compound & case & functional & remark & thermodynamic energy threshold E$_{thr}$ at 0 K [eV] \\
\hline
gas-phase dissociative electron attachment e⁻ + GeMeCl → GeMe⁻ + Cl & - & ωB97M-V//ωB97X-D3(BJ) & not checked against measurements & 3.46 \\
gas-phase dissociative ionization e⁻ + HNEtMe → NHEt⁺ (rearranged) + CH3 + 2 e⁻ & parent molecule: ethylmethylamine & ωB97M-V//ωB97X-D3(BJ) & - & 8.71 \\